Simulation summary

## B2 TbZn(100)/monoclinic Ag₂ZnSiO₄(010) interface
r2SCAN+rVV10 results
minimum interfacial distance: 2.06 Å
interface dipole barrier: -1.73 eV